Compound, Space group, System, Functional, O adsorption energy (r2SCAN) [eV]
Mn2Co, Imma, (001) surface, r2SCAN meta-GGA, -1.165
tetragonal platinum manganese(101) surface, "P4/mmm, #123", -, r2SCAN meta-GGA, 0.25